{"formula": "monoclinic TiNbVTaO8", "sg": "Pm, no. 6", "xc": "SCAN", "remark": "doubtful: it includes the strain energy of another functional's geometry", "mixing energy relative to TiNb2TaO8 and TiV2TaO8 in the Pm structure [meV per atom]": -51.30}